Simulation summary

Within r²SCAN, Nb2VS4 (Pmma) is found to have a largest atom-resolved magnetic moment of 2.13 Bohr magnetons, a μ_0M_s of 0.00 T and a magnetic energy difference ΔE = E_other − EFM (lowest-energy other order) of -170 meV per magnetic atom.
tetragonal scheelite BiVO4 (I4_1/a) was studied in r²SCAN, where its formation energy per atom equals -2.1 eV/atom.